Simulation summary

At the r2SCAN molecular dynamics level, one impact of a neutral 15 eV Ar atom on F/Si(100) at a coverage of 13.5 atoms/nm² (starting from the clean p(2×2) buckled-dimer surface) (incident normal to the surface, aimed at a point 0.1 Å from the highest Si atom, on a line 1.30 Å from F 0.8 Å above the top and 1.50 Å from F 0.6 Å above the top, slab at 0 K, depths below the host's highest atom, with negative values above it) (remark: one trajectory, not a mean) shows a depth of the projectile (at 75.4 fs) of -2.18 Å, a depth of the projectile (at 96.4 fs) of -2.76 Å and a depth of the projectile (at 117.4 fs) of -3.34 Å.
According to r2SCAN molecular dynamics, one impact of a neutral 50 eV Ar atom on β-Si$_3$N$_4$(0001) with 6.0 nm⁻² surface Si–H species and 6.0 nm⁻² NH (incidence along the surface normal, impact parameter 0.10 Å with respect to H at height 0.6 Å and 0.53 Å with respect to N at depth 0.2 Å, surface temperature 0 K, depth counted downward from the top host atom) (remark: one trajectory, not a mean) has a depth of the projectile (at 24.1 fs) of -0.44 Å, a depth of the projectile (at 31.8 fs) of 0.14 Å, a depth of the projectile (at 97.2 fs) of 0.86 Å, a depth of the projectile (at 151.9 fs) of -0.53 Å, a depth of the projectile (at 185.1 fs) of -1.59 Å and a depth of the projectile (at 232.1 fs) of -3.20 Å.